Simulation summary

According to Ziman's formula (on r²SCAN's electron-phonon coupling, with PBEsol's spin-orbit correction), hexagonal CuSb in No. 194 has a (1/ρ)(dρ/dT) of the phonon-limited resistivity at 300 K in r2SCAN with any SOC correction of 0.345 % per K. According to Ziman's formula (on r²SCAN's electron-phonon coupling, with PBEsol's spin-orbit correction), orthorhombic Hf2Ge3Si in No. 51 has a (1/ρ)(dρ/dT) of the phonon-limited resistivity at 300 K in r2SCAN with any SOC correction of 0.372 % per K. At the Ziman's formula (on r²SCAN's electron-phonon coupling, with PBEsol's spin-orbit correction) level, Zr2Sn3Si in Pmma shows a (1/ρ)(dρ/dT) of the phonon-limited resistivity at 300 K in r2SCAN with any SOC correction of 0.368 % per K. At the Ziman's formula (on r²SCAN's electron-phonon coupling, with PBEsol's spin-orbit correction) level, tetragonal Os2Al3 in No. 139 shows a (1/ρ)(dρ/dT) of the phonon-limited resistivity at 300 K in r2SCAN with any SOC correction of 0.383 % per K.